Simulation summary

* La₂BiAlO₆ (P4/mmm, no. 123): r2SCAN meta-GGA formation energy from the elements -2.60 eV/atom
* TeCrO₆ (Pm, no. 6): DFT (PBE) (remark: doubtful: it includes the strain energy of another functional's geometry) formation energy from the elements -0.80 eV/atom
* Be₂Pb₂As₃P (R3m, no. 160): PW91 (remark: doubtful: it includes the strain energy of another functional's geometry) formation energy from the elements 0.13 eV/atom
* ordered MoS₀.₂₅Te₁.₇₅ (Pm, no. 6): rVV10 (remark: doubtful: it includes the strain energy of another functional's geometry) formation energy from the elements -0.21 eV/atom
* LaCo2GeSi (P4/nmm): DFT (PBE) formation energy from the elements -0.61 eV/atom
* 24R-SiC (R3m): r2SCAN meta-GGA (remark: doubtful: it includes the strain energy of another functional's geometry) formation energy from the elements -0.36 eV/atom [measured: SiC (cubic, beta, F-43m): formation enthalpy -65.3 kJ/mol (298.15 K)]
* Sn3Si (P-4m2): PET-OMAD-S (machine-learned potential) formation energy from the elements 0.10 eV/atom
* ZrGe₃Si₂N₈ (Pm, no. 6): DFT (PBEsol) (remark: doubtful: it includes the strain energy of another functional's geometry) formation energy from the elements -0.63 eV/atom
* VTa₂NbSe₈ (Pmmm, no. 47): r2SCAN meta-GGA (remark: doubtful: it includes the strain energy of another functional's geometry) formation energy from the elements -0.73 eV/atom
* Zr4CoSb (P4/mcc): DFT (PBE) formation energy from the elements -0.39 eV/atom
* Cr₃RuCN₃ (P3m1, no. 156): SCAN (remark: doubtful: it includes the strain energy of another functional's geometry) formation energy from the elements -0.20 eV/atom
* Li₂Sn₅ (P4/mbm, no. 127): DFT (PBEsol) formation energy from the elements -0.24 eV/atom